Relaxed structures from a DFT study of Ge on As's site at the As core of the perfect 60° dislocation in GaAs (F-43m)

They can include metastable forms and reference structures, such as a clean host or a free molecule. Learned potentials proposed many of the starting structures, and made any amorphous part.

The defect in the dipole's cell (As287Ga288Ge, net moment 1 μB), relaxed in r2SCAN:
576
Lattice="18.9511 -19.7375 -0.8986 22.6495 19.7375 0.508 0 0 16.0337" pbc="T T T"
As 24.818 -0.431 -0.219
As 23.014 -3.706 0.015
Ga 18.345 -2.877 0.001
Ga 25.321 -2.867 0.017
Ga 23.18 -6.169 0.143
As 16.107 -3.748 0.085
Ga 11.605 -3.057 0.125
As 20.646 -16.858 0.207
Ga 23.02 -16.018 0.21
As 23.188 -13.553 0.237
As 25.605 -10.267 0.236
Ga 20.927 -9.451 0.22
As 20.873 -6.99 0.16
As 27.957 -6.913 0.212
Ga 16.269 -6.196 0.213
As 30.34 -3.431 0.188
Ga 16.126 -16.044 0.262
As 16.281 -13.591 0.319
Ga 25.549 -12.755 0.263
Ga 18.58 -12.742 0.26
As 18.624 -10.285 0.259
Ga 27.95 -9.428 0.282
Ga 30.3 -5.981 0.283
Ga 14.079 -9.515 0.379
As 14.028 -7.097 0.377
As 11.788 -10.302 0.502
Ga 32.88 -2.736 0.497
Ga 9.471 -6.366 0.597
As 7.16 -7.052 0.707
As 9.453 -3.972 0.701
As 40.434 -0.437 0.659
As 33.516 -0.318 0.729
Ga 35.922 0.44 0.682
As 36.466 2.864 0.832
Ga 5.169 -2.852 0.87
Ga 1.199 0.444 1.048
Ga 32.136 3.96 1.007
Ga 34.444 7.029 0.955
As 5.739 -0.429 1.069
Ga 8.159 0.398 1.125
As 32.13 6.35 1.058
As 8.832 2.789 1.15
As 29.898 3.108 1.156
Ga 27.562 7.075 1.245
Ga 29.813 10.275 1.155
Ga 11.368 3.524 1.339
As 11.316 6.048 1.282
As 13.661 9.463 1.289
As 27.521 9.495 1.256
Ga 25.33 13.591 1.338
Ga 25.45 3.742 1.417
As 18.412 6.163 1.422
As 25.314 6.188 1.357
Ga 13.663 6.95 1.351
Ga 20.718 6.989 1.413
As 20.673 9.449 1.382
Ga 16.008 10.284 1.359
Ga 22.976 10.284 1.353
As 23.028 12.74 1.379
As 16.067 12.768 1.36
Ga 18.427 13.562 1.4
As 25.503 16.046 1.416
As 16.265 2.859 1.495
As 23.213 2.863 1.516
Ga 18.571 3.699 1.513
As 18.626 16.024 1.458
Ga 20.998 16.865 1.465
As 14.399 -0.504 1.585
Ga 16.653 0.409 1.672
Ga 23.622 0.424 1.746
As 21.365 -0.436 1.768
As 28.269 -0.356 1.782
As 19.519 -3.713 2.026
Ga 14.901 -2.92 2.042
Ga 21.796 -2.878 1.991
As 26.603 -3.652 2.065
Ga 28.95 -2.764 2.125
Ga 30.273 0.892 2.055
Ga 19.537 -16.022 2.219
Ga 22.039 -12.731 2.242
As 22.093 -10.266 2.227
Ga 24.422 -9.449 2.231
As 17.42 -7.01 2.219
As 24.388 -6.974 2.164
Ga 19.698 -6.169 2.155
Ga 26.715 -6.13 2.192
As 12.686 -3.786 2.23
As 17.206 -16.888 2.252
As 19.712 -13.563 2.258
Ga 15.184 -12.747 2.338
As 29.118 -10.301 2.309
Ga 17.484 -9.459 2.267
As 31.477 -6.878 2.318
Ga 12.847 -6.219 2.344
As 15.208 -10.314 2.365
Ga 10.639 -9.518 2.522
Ga 33.856 -6.115 2.46
As 34.021 -3.635 2.508
As 10.608 -7.113 2.575
Ga 36.456 -2.862 2.569
Ga 6.077 -6.209 2.741
As 36.983 -0.433 2.676
Ga 39.362 0.416 2.673
As 6.168 -3.775 2.84
Ga 8.47 -3.093 2.772
Ga 32.571 0.72 2.774
Ga 35.462 3.779 2.856
As 35.541 6.203 2.937
As 2.287 -0.413 3.04
As 33.171 3.077 2.978
As 9.083 -0.73 3.087
Ga 4.665 0.441 3.074
As 5.209 2.87 3.107
Ga 30.996 7.114 3.084
As 30.966 9.518 3.137
Ga 7.65 3.639 3.157
Ga 28.764 3.906 3.176
As 7.76 6.126 3.175
As 28.717 6.315 3.232
Ga 10.135 6.917 3.266
As 24.115 9.458 3.349
Ga 12.489 10.334 3.274
Ga 26.395 10.307 3.277
As 26.428 12.744 3.322
As 12.681 2.736 3.363
As 26.599 2.916 3.427
As 14.885 6.141 3.377
As 21.885 6.163 3.421
Ga 17.215 6.979 3.413
Ga 24.164 7.008 3.365
As 17.184 9.453 3.372
Ga 19.513 10.269 3.387
As 19.575 12.733 3.401
Ga 21.903 13.566 3.394
Ga 24.434 16.892 3.437
Ga 13.173 0.278 3.513
As 19.769 2.864 3.54
Ga 15.002 3.662 3.46
Ga 22.045 3.706 3.505
As 22.101 16.024 3.458
As 17.875 -0.435 3.726
Ga 20.145 0.415 3.724
Ga 27.043 0.499 3.736
As 24.818 -0.428 3.791
As 23.013 -3.704 4.023
Ga 18.316 -2.871 3.995
Ga 25.32 -2.865 4.026
As 16.073 -3.74 4.071
As 20.651 -16.859 4.214
Ga 23.026 -16.024 4.216
As 23.191 -13.557 4.245
As 25.607 -10.272 4.246
Ga 20.927 -9.448 4.227
As 20.873 -6.988 4.167
As 27.957 -6.914 4.222
Ga 16.255 -6.185 4.213
Ga 23.18 -6.166 4.151
As 30.339 -3.431 4.197
Ga 16.126 -16.045 4.268
As 16.282 -13.593 4.324
Ga 25.552 -12.762 4.275
Ga 18.58 -12.739 4.267
As 18.625 -10.282 4.265
Ga 27.951 -9.429 4.294
As 13.994 -7.04 4.335
Ga 30.3 -5.982 4.292
Ga 11.653 -3.029 4.336
Ga 14.061 -9.471 4.36
As 11.161 -0.654 4.4
As 11.782 -10.287 4.504
Ga 32.878 -2.737 4.505
Ga 9.471 -6.366 4.614
As 7.162 -7.049 4.723
As 9.478 -3.98 4.737
As 40.444 -0.439 4.666
As 33.514 -0.319 4.736
Ga 35.919 0.441 4.688
As 36.466 2.863 4.839
Ga 5.178 -2.858 4.875
Ga 32.137 3.965 5.014
Ga 34.443 7.041 4.959
As 5.736 -0.443 5.075
Ga 8.163 0.341 5.083
Ga 1.215 0.442 5.053
As 32.131 6.356 5.064
As 8.833 2.752 5.159
As 29.9 3.111 5.163
Ga 29.815 10.279 5.165
Ga 11.36 3.473 5.321
As 11.318 6.017 5.285
Ga 27.563 7.077 5.254
As 13.659 9.455 5.298
As 27.523 9.497 5.265
Ga 25.334 13.59 5.344
Ga 25.448 3.743 5.426
As 18.409 6.159 5.431
As 25.314 6.189 5.365
Ga 13.655 6.938 5.358
Ga 20.716 6.987 5.421
As 20.672 9.447 5.39
Ga 16.005 10.279 5.368
Ga 22.976 10.283 5.361
As 23.031 12.739 5.387
As 16.066 12.764 5.368
Ga 18.426 13.56 5.408
As 25.511 16.042 5.422
As 16.257 2.846 5.502
As 23.211 2.863 5.524
Ga 18.561 3.695 5.52
As 18.627 16.022 5.466
Ga 21.001 16.864 5.473
As 14.445 -0.524 5.623
Ga 16.68 0.4 5.702
As 21.347 -0.436 5.77
As 28.273 -0.354 5.789
Ga 23.609 0.423 5.75
As 19.505 -3.71 6.021
Ga 21.785 -2.876 5.993
As 26.603 -3.651 6.072
Ga 14.931 -2.925 6.075
Ga 28.951 -2.763 6.133
Ga 30.275 0.895 6.064
Ga 19.536 -16.02 6.222
Ga 22.037 -12.728 6.245
As 22.093 -10.264 6.232
Ga 24.422 -9.447 6.236
As 17.412 -7.007 6.217
As 24.388 -6.972 6.17
Ga 19.692 -6.166 6.157
Ga 26.714 -6.129 6.2
As 17.206 -16.891 6.256
As 19.711 -13.562 6.262
Ga 15.181 -12.738 6.332
As 15.199 -10.301 6.344
As 29.118 -10.315 6.317
Ga 17.48 -9.456 6.27
As 31.476 -6.883 6.326
As 12.752 -3.869 6.329
Ga 12.871 -6.282 6.375
Ga 10.637 -9.525 6.535
Ga 33.854 -6.119 6.467
As 34.018 -3.638 6.514
As 10.611 -7.124 6.59
Ga 36.451 -2.864 6.574
As 36.978 -0.435 6.679
Ga 39.354 0.415 6.672
Ga 6.075 -6.208 6.754
Ga 8.466 -3.089 6.794
Ga 32.573 0.721 6.781
As 6.166 -3.775 6.855
Ga 35.462 3.782 6.861
As 35.54 6.207 6.94
As 33.172 3.079 6.985
As 9.07 -0.726 7.14
As 2.293 -0.415 7.052
Ga 4.678 0.434 7.082
As 5.208 2.864 7.117
Ga 30.995 7.111 7.093
As 30.965 9.514 7.147
Ga 7.652 3.614 7.161
Ga 28.764 3.905 7.183
As 7.762 6.107 7.184
As 28.716 6.313 7.24
Ga 10.138 6.895 7.268
Ga 12.487 10.327 7.282
Ga 26.395 10.306 7.286
As 26.427 12.743 7.332
As 12.671 2.714 7.365
As 26.599 2.915 7.434
As 14.88 6.129 7.384
As 21.883 6.161 7.429
Ga 17.209 6.972 7.421
Ga 24.163 7.007 7.374
As 17.181 9.447 7.38
As 24.114 9.457 7.357
Ga 19.511 10.266 7.394
As 19.574 12.731 7.408
Ga 21.903 13.565 7.401
Ga 24.441 16.891 7.443
Ga 13.152 0.256 7.519
As 19.766 2.861 7.548
Ga 14.993 3.646 7.465
Ga 22.042 3.705 7.514
As 22.105 16.023 7.465
Ga 20.151 0.415 7.742
Ga 27.042 0.497 7.74
As 17.886 -0.442 7.754
As 24.817 -0.429 7.793
As 23.01 -3.704 8.025
Ga 18.335 -2.878 8.011
Ga 25.318 -2.866 8.031
As 16.097 -3.748 8.096
As 20.643 -16.857 8.217
Ga 23.018 -16.016 8.217
As 23.187 -13.552 8.249
Ga 20.925 -9.449 8.232
As 20.87 -6.988 8.169
As 27.957 -6.915 8.228
Ga 16.267 -6.194 8.227
Ga 23.178 -6.167 8.156
As 30.34 -3.432 8.204
Ga 16.126 -16.045 8.27
As 16.281 -13.592 8.32
Ga 25.549 -12.759 8.274
Ga 18.579 -12.74 8.272
As 18.623 -10.283 8.268
As 25.605 -10.27 8.25
Ga 27.951 -9.431 8.297
As 14.024 -7.097 8.348
Ga 30.299 -5.982 8.299
Ga 14.076 -9.515 8.368
Ga 11.651 -3.059 8.362
As 11.159 -0.687 8.449
As 11.785 -10.299 8.513
Ga 32.879 -2.736 8.513
Ga 9.472 -6.38 8.627
As 7.161 -7.056 8.733
As 40.425 -0.439 8.666
As 33.516 -0.318 8.743
Ga 35.922 0.441 8.695
As 9.473 -3.994 8.754
As 36.466 2.864 8.844
Ga 5.175 -2.859 8.888
Ga 1.185 0.446 9.044
Ga 32.136 3.96 9.021
Ga 34.443 7.032 8.967
As 5.729 -0.445 9.104
Ga 8.17 0.326 9.144
As 32.13 6.35 9.072
As 8.825 2.741 9.183
As 29.899 3.107 9.17
Ga 29.813 10.272 9.174
Ga 11.35 3.446 9.327
As 11.317 5.999 9.297
Ga 27.562 7.074 9.262
As 13.657 9.448 9.306
As 27.521 9.494 9.274
Ga 25.449 3.742 9.433
As 18.405 6.152 9.439
As 25.314 6.188 9.373
Ga 13.652 6.929 9.365
Ga 20.712 6.983 9.429
As 20.669 9.444 9.398
Ga 16.002 10.275 9.375
Ga 22.974 10.28 9.369
As 23.028 12.737 9.396
As 16.063 12.761 9.375
Ga 18.423 13.557 9.414
Ga 25.331 13.587 9.353
As 25.508 16.039 9.433
As 16.25 2.834 9.511
As 23.213 2.862 9.531
Ga 18.556 3.687 9.529
As 18.621 16.02 9.471
Ga 20.991 16.862 9.474
As 14.413 -0.538 9.671
Ga 16.663 0.385 9.719
As 21.365 -0.438 9.777
As 28.269 -0.356 9.796
Ga 23.621 0.423 9.757
As 19.521 -3.715 10.034
Ga 21.797 -2.879 10.003
As 26.601 -3.652 10.078
Ga 14.946 -2.935 10.096
Ga 28.949 -2.765 10.14
Ga 30.274 0.89 10.069
Ga 19.535 -16.022 10.231
As 22.09 -10.264 10.24
Ga 24.419 -9.448 10.242
As 17.424 -7.015 10.229
As 24.385 -6.973 10.177
Ga 19.701 -6.171 10.167
Ga 26.713 -6.13 10.206
As 17.203 -16.886 10.265
As 19.709 -13.563 10.271
Ga 15.188 -12.76 10.341
Ga 22.036 -12.729 10.254
As 29.117 -10.311 10.321
Ga 17.485 -9.465 10.279
As 31.476 -6.881 10.333
As 12.789 -3.948 10.3
As 15.213 -10.332 10.353
Ga 12.885 -6.353 10.37
Ga 10.637 -9.544 10.544
Ga 33.855 -6.117 10.475
As 34.019 -3.636 10.522
As 10.61 -7.145 10.601
Ga 36.454 -2.862 10.583
As 36.981 -0.433 10.69
Ga 39.359 0.418 10.685
Ga 6.074 -6.217 10.763
Ga 8.471 -3.116 10.817
Ga 32.572 0.718 10.788
As 6.164 -3.782 10.867
Ga 35.462 3.777 10.87
As 35.541 6.199 10.949
As 2.24 -0.412 11.044
As 33.171 3.075 10.993
Ga 4.593 0.455 11.052
As 5.192 2.872 11.117
Ga 30.994 7.102 11.101
As 9.047 -0.75 11.246
Ga 7.638 3.635 11.166
Ga 28.763 3.899 11.192
As 7.754 6.122 11.187
As 28.714 6.307 11.248
As 30.962 9.503 11.155
Ga 10.133 6.902 11.267
Ga 12.487 10.329 11.287
Ga 26.393 10.303 11.294
As 26.424 12.741 11.341
As 12.662 2.706 11.4
As 26.598 2.912 11.442
As 14.877 6.123 11.393
As 21.884 6.162 11.437
Ga 17.209 6.968 11.43
Ga 24.163 7.007 11.381
As 17.179 9.444 11.387
As 24.113 9.456 11.365
Ga 19.508 10.264 11.402
As 19.569 12.728 11.415
Ga 21.896 13.563 11.407
Ga 24.415 16.889 11.441
Ga 14.998 3.64 11.48
Ga 22.045 3.706 11.52
As 22.087 16.02 11.469
As 19.77 2.861 11.555
Ga 13.269 0.296 11.652
Ga 20.171 0.416 11.743
As 17.911 -0.444 11.751
As 24.819 -0.431 11.804
Ga 27.044 0.495 11.75
As 23.014 -3.706 12.038
Ga 18.35 -2.879 12.02
Ga 25.321 -2.867 12.041
As 16.114 -3.756 12.105
As 20.644 -16.857 12.229
Ga 23.017 -16.018 12.229
Ga 20.926 -9.451 12.243
As 20.872 -6.99 12.183
As 27.956 -6.914 12.235
Ga 16.275 -6.205 12.236
Ga 23.18 -6.169 12.167
As 30.339 -3.432 12.212
Ga 16.126 -16.044 12.285
As 16.28 -13.592 12.34
As 23.186 -13.553 12.26
Ga 25.547 -12.755 12.284
Ga 18.579 -12.742 12.283
As 18.623 -10.285 12.282
As 25.604 -10.267 12.259
Ga 27.95 -9.429 12.304
As 14.045 -7.138 12.346
Ga 30.299 -5.982 12.306
Ga 14.087 -9.548 12.373
Ga 11.703 -3.298 12.354
As 11.278 -0.91 12.421
As 11.787 -10.308 12.523
Ga 32.879 -2.736 12.521
Ga 9.464 -6.417 12.642
As 7.15 -7.075 12.741
As 40.432 -0.437 12.683
Ga 35.922 0.44 12.705
As 9.457 -4.034 12.777
As 33.515 -0.318 12.752
Ga 5.137 -2.859 12.876
As 36.466 2.864 12.855
Ga 32.136 3.957 13.03
Ga 34.443 7.024 12.977
As 5.615 -0.425 13.057
Ga 1.197 0.446 13.07
Ga 7.975 0.368 13.113
As 32.129 6.346 13.081
As 8.79 2.745 13.178
As 29.899 3.105 13.18
Ga 29.808 10.256 13.182
Ga 11.338 3.483 13.345
As 11.31 6.021 13.3
Ga 27.559 7.067 13.27
As 13.657 9.454 13.312
As 27.515 9.486 13.282
Ga 25.448 3.739 13.441
As 18.411 6.16 13.447
As 25.311 6.184 13.382
Ga 13.655 6.938 13.372
Ga 20.717 6.986 13.437
As 20.67 9.446 13.406
Ga 16.004 10.278 13.383
Ga 22.973 10.281 13.377
As 23.022 12.737 13.402
As 16.064 12.764 13.384
Ga 18.424 13.56 13.423
Ga 25.322 13.587 13.358
As 25.48 16.04 13.43
As 16.266 2.844 13.522
As 23.211 2.86 13.539
Ga 18.569 3.697 13.536
As 18.623 16.022 13.481
Ga 20.995 16.865 13.488
As 14.497 -0.506 13.725
Ga 16.735 0.401 13.723
As 21.362 -0.438 13.79
As 28.27 -0.357 13.806
Ga 23.62 0.421 13.768
As 19.522 -3.715 14.049
Ga 21.798 -2.879 14.015
As 26.603 -3.653 14.089
Ga 14.958 -2.939 14.092
Ga 28.951 -2.765 14.149
Ga 30.275 0.89 14.082
Ga 19.536 -16.022 14.244
As 17.422 -7.015 14.245
As 24.387 -6.973 14.188
Ga 19.7 -6.171 14.18
Ga 26.714 -6.13 14.215
As 17.204 -16.888 14.277
As 19.71 -13.563 14.282
Ga 22.037 -12.73 14.265
As 22.091 -10.265 14.251
As 29.117 -10.304 14.33
Ga 17.484 -9.465 14.292
Ga 24.421 -9.447 14.253
As 31.476 -6.879 14.341
As 12.85 -4.043 14.32
Ga 15.185 -12.748 14.361
As 15.205 -10.316 14.385
Ga 12.918 -6.428 14.379
Ga 33.855 -6.116 14.484
As 34.02 -3.636 14.532
Ga 10.635 -9.551 14.554
As 10.62 -7.155 14.61
Ga 36.454 -2.862 14.594
As 36.98 -0.433 14.7
Ga 39.357 0.417 14.697
Ga 6.052 -6.233 14.764
Ga 8.377 -3.111 14.797
Ga 32.573 0.718 14.799
As 6.097 -3.801 14.856
Ga 35.463 3.778 14.881
Ge 11.19 -0.876 15.004
As 33.171 3.076 15.004
As 35.541 6.201 14.961
As 8.809 -0.702 15.102
As 2.272 -0.412 15.072
Ga 4.643 0.45 15.108
As 5.198 2.875 15.133
Ga 30.992 7.099 15.11
Ga 7.636 3.642 15.171
Ga 28.762 3.899 15.201
As 7.755 6.127 15.197
As 30.96 9.5 15.164
As 28.713 6.306 15.257
Ga 10.131 6.912 15.28
Ga 12.488 10.332 15.296
Ga 26.387 10.296 15.302
As 26.408 12.731 15.346
As 12.69 2.825 15.408
As 14.895 6.161 15.4
As 21.884 6.161 15.446
Ga 17.224 6.99 15.438
Ga 24.162 7.004 15.39
As 17.188 9.46 15.396
As 24.108 9.452 15.374
Ga 19.516 10.274 15.411
As 19.575 12.736 15.425
Ga 21.902 13.568 15.418
As 26.597 2.911 15.452
Ga 15.033 3.69 15.489
Ga 22.046 3.706 15.53
As 22.098 16.025 15.483
Ga 24.429 16.892 15.461
Ga 13.164 0.413 15.581
As 19.772 2.863 15.565
As 17.913 -0.439 15.776
Ga 20.172 0.418 15.762
Ga 27.043 0.495 15.76
